DFT results

r²SCAN+rVV10 run on In2(C2O4)(SeO3)2·4H2O (P-1), (001) surface, ending in O over O and H, from the bulk band edges finished: ionization potential = 7.02 eV
r2SCAN meta-GGA run on TiNb3O6 (R-3), self-trapped electron (remark: no self-trapped carrier was found) finished: polaron self-trapping energy = 0.00 eV
r²SCAN+rVV10 run on monoclinic Br₆PuSr₂ (C2/m) finished: monolayer ionization potential = 3.19 eV, depth of the monolayer conduction band minimum below the vacuum level = 2.76 eV, single-layer total magnetization = 6 μB per formula unit, layer thickness between outermost atomic planes = 3.19 angstrom, bulk interlayer spacing = 6.16 angstrom, d_min (interlayer, atom to atom) = 3.95 angstrom
r2SCAN meta-GGA run on monoclinic PSc₆Se₂Te₃ (C2/m), (131) slab, terminated by Sc over Sc₄PTe₃Se₂ finished: Δz of surface Sc (positive away from the slab center) = -0.48 angstrom
r²SCAN with HSE06 band edges run on Ca4TiN4 (P-1), Co on Ti's site, in the growth that favours it most finished: defect formation energy of the -3 charge state for EF at the valence band edge = 8.69 eV
HSE06 hybrid DFT run on monoclinic O₂Zr (P2₁/c), Cl–Si defect pair (Cl_O–Si_Zr) (remark: the host may rearrange around Cl_O–Si_Zr(+3)) finished: E_bind ((Cl_O-Si_Zr)⁺³ from Cl_O⁺² + Si_Zr⁺¹, energy cost of separating the pair) = 1.38 eV
r²SCAN+rVV10 with HSE06 band edges run on Hf3ZrS8 (R-3m), Zr on Hf's site, in the growth that favours it most finished: formation energy (EF = Eg/2) = 0.04 eV
HSE06 hybrid DFT run on tetragonal Cu₆Fe₂S₈Sn (P4̄m2), (111) slab, terminated by Cu₄FeS₄ over Cu₂FeSnS₄, from the bulk band edges finished: ionization potential = 5.96 eV